DFT results

[r²SCAN] TaTiNbN₃ (space group I4mm): formation enthalpy = -1.4 eV/atom